Calculated properties

Within r²SCAN+rVV10, Ta₃SiTe₆ (space group Pnma, no. 62) is found to have an exfoliation energy per unit area of 23.2 meV Å⁻², an exfoliation energy of 85 meV atom⁻¹, a Fermi-level DOS of the isolated layer of 0.40 per eV per atom, a work function W of the 2D sheet of 4.78 eV and an out-of-plane distance between a layer's outermost nuclei of 3.79 Å.

Within hybrid DFT (HSE06), a sulfur atom occupying a phosphorus lattice site in GaP is found to have a defect magnetic moment μ in the q = +1 state of 0 Bohr magnetons.

Within DFT (r2SCAN), iron dissolved at low concentration in ordered TiGe₀.₅Si₁.₅ (space group C222₁, no. 20) (remark: it replaces Ti) is found to have an enthalpy of solution at saturation of 1.32 eV, a volume change of the host lattice of -5.4 Å³ per solute atom and an impurity magnetic moment of 2.4 Bohr magnetons.

The (010) surface of orthorhombic antiperovskite Ba₃SiO (terminated by a half-occupied layer of Ba, with BaSi beneath) was studied in r²SCAN+rVV10, where its work function Φ equals 2.25 eV.

The (101̄4) surface of YbKS₂ (space group R3̄m, no. 166) (S-terminated, with KYb beneath) was studied in DFT (r2SCAN), where its shift of the outer S atoms toward the vacuum, relative to the slab midplane equals 0.00 Å.

Within hybrid DFT (HSE06), an oxygen divacancy in rutile GeO₂ (space group P4₂/mnm, no. 136) (remark: v_O–v_O(+4) may not be converged; shallow levels aren't counted) is found to have a highest thermodynamically stable charge state of 4 e.

Silicon dissolved at low concentration in AlTi₂O (space group P6₃/mmc, no. 194) was studied in DFT (r2SCAN) (remark: it replaces Al), where its enthalpy of solution at saturation equals 0.52 eV and its volume change of the host lattice equals -3.7 Å³ per solute atom.

A complex of a boron atom occupying a silicon lattice site and a hafnium atom occupying a silicon lattice site in α-quartz SiO₂ was studied in hybrid DFT (HSE06), where its defect magnetic moment μ in the q = 0 state equals 1 Bohr magnetons and its defect magnetic moment μ in the q = -1 state equals 0 Bohr magnetons.

A germanium monovacancy in RhGeTe (space group Pbca, no. 61) (in the growth regime where the defect forms most readily) was studied in r²SCAN with HSE06 band edges, where its formation energy with the Fermi level at midgap equals 2.40 eV.

The (101̄1) surface of NiCo₂V (space group R3̄m, no. 166) (terminated by a half-occupied layer of Ni, with 2 Co beneath) was studied in DFT (r2SCAN), where its site-projected magnetic moment of the outermost Co atoms equals 1.68 Bohr magnetons and its site-projected magnetic moment of the outermost V atoms equals 1.49 Bohr magnetons.

Within DFT (r2SCAN), the (110) surface of ZnK₃H₅ (space group I4/mcm, no. 140) (terminated by a half-occupied layer of K₂H₂, with K beneath) is found to have a γ_surf of 0.41 J m⁻².

Ge migration by the interstitial mechanism in GaN (space group P63mc) (wurtzite, charge +2) was studied in hybrid DFT (HSE06), where its ΔEm for migration in the (0 0 1) plane equals 0.85 eV.

The (02-21) surface of Li(O2)4 (space group R-3m) (ending in Li over 4 O) was studied in DFT (r2SCAN), where its work function Φ equals 5.09 eV.

Within r²SCAN+U on a learned potential's paths, V_{O} migration in PtCoO₂ (space group R3̄m, no. 166) (path: the easiest) is found to have an Em of 4.57 eV.

Within r²SCAN with HSE06 band edges, a chlorine atom occupying an oxygen lattice site in InBiO₃ (space group Pna2₁, no. 33) (4a (0.17, 0.16, 0.23)) is found to have a no-phonon line energy for hole trapping by the defect in charge state 0 of 3.23 eV, a lattice relaxation energy for hole capture by the 0 charge state of 1.34 eV, a ⟨ħω⟩ (h⁺ capture, initial q = 0) of 35 meV, a S (Huang–Rhys, lower bound) for h⁺ capture at q = 0 of 37.9, a classical hole capture barrier (q = 0) of 0.67 eV and a free-to-bound emission peak (radiative hole capture, initial q = 0) of 1.90 eV.

A sodium monovacancy in Ba₄NaSb₃O₁₂ (space group Im3̄m, no. 229) was studied in r²SCAN with HSE06 band edges (remark: further charges may be stable), where its (0/-) CTL above the VBM equals 0.68 eV and its (0/-) CTL below the CBM equals 2.90 eV.

A lanthanum atom occupying a calcium lattice site in CaMg₃C₄O₁₂ (space group R32, no. 155) was studied in r²SCAN with HSE06 band edges (remark: further charges may be stable), where its full width at half maximum of the emission band at 300 K for hole capture at charge -1 equals 1.01 eV.

SrCa5S6 (space group C2/m) was studied in r²SCAN with HSE06 band edges, where its p-type pinning energy E_pin(p) − E_VBM equals -0.39 eV and its n-type pinning energy below the conduction band minimum equals -1.25 eV.

A neutral tin monovacancy in SnMg₆O₈ (space group Fm3̄m, no. 225) (Sn-rich) was studied in DFT (r2SCAN), where its ΔEf equals 9.59 eV.

The (0001) surface of ordered W₀.₂₅Mo₀.₇₅S₂ (space group P6̄m2, no. 187) (S-terminated, with W beneath, from the bulk band edges) was studied in hybrid DFT (HSE06), where its conduction band minimum below the vacuum level equals 4.20 eV.

The (010) surface of ZrCu₂Sr₂S₅ (space group C2/m, no. 12) (ZrCu2Sr2S5-terminated, with ZrCu2Sr2S5 beneath, from the bulk band edges) was studied in DFT (r2SCAN), where its valence band maximum below the vacuum level equals 4.16 eV.

Within r²SCAN with HSE06 band edges, Si vacancy in TiFeRuSi (space group F-43m) (in the growth that favours it most) (remark: further charges may be stable) is found to have a formation energy with the Fermi level at midgap of 2.85 eV.

B on Al's site next to Zr on Al's site in wurtzite AlN (space group P63mc) was studied in DFT (r2SCAN) (remark: some electrons of B_Al–Zr_Al(-2) may be the host's own), where its (-/2-) CTL above the VBM equals 4.94 eV.

Within r²SCAN+U, the (010) surface of CoY₃O₆ (space group Cmc2₁, no. 36) (terminated by 2 O, with O and 3 Y beneath) is found to have an offset of occupied surface levels above the VB edge of 0.43 eV and a directionally averaged tensile surface stress of -1.0 N/m.

Within DFT (r2SCAN), tin dissolved at low concentration in ThSi2-type YSi₂ (space group I4₁/amd, no. 141) (remark: it replaces Si; with a chemical potential of 0.0 eV for the replaced atom) is found to have a solution energy E_sol (elemental solute reference) of 1.07 eV.

Within r²SCAN+rVV10 with HSE06 band edges, a bismuth-on-gallium antisite defect in GaBi₃S₆ (space group Cmc2₁, no. 36) (in the growth regime where the defect forms most readily) (remark: further charges may be stable) is found to have a formation energy with the Fermi level at midgap of 1.19 eV.

The (101) surface of CuLaOS (space group P4/nmm, no. 129) (La-terminated, with CuO beneath) was studied in DFT (r2SCAN), where its γ_surf equals 0.83 J m⁻².

The (110) surface of KCdGeAs2 (space group P-1) (ending in Cd over As, from the bulk band edges) was studied in hybrid DFT (HSE06), where its conduction band minimum below the vacuum level equals 2.68 eV.

Within DFT (r2SCAN), a dilute Y solute on W's site in hexagonal WC (space group P-6m2) (remark: with a chemical potential of -0.35 eV for the replaced atom) is found to have a solution energy E_sol (elemental solute reference) of 3.71 eV.

Within r²SCAN with HSE06 band edges, an antimony atom occupying a tellurium lattice site in MgTeO₄ (space group P2/c, no. 13) (equilibrated with the crystal's decomposition phases) (remark: further charges may be stable) is found to have a formation energy with the Fermi level at midgap of 1.43 eV.

The (111) surface of Heusler GaCu₂Sc (Cu-terminated, with Ga beneath) was studied in DFT (r2SCAN), where its work function Φ equals 4.13 eV.

Ga on Sn's site next to In on Sn's site in rutile SnO2 (space group P42/mnm) was studied in hybrid DFT (HSE06) (remark: the host may rearrange around Ga_Sn–In_Sn(0)), where its (0/-) CTL above the VBM equals 1.00 eV and its (0/-) CTL below the CBM equals 1.84 eV.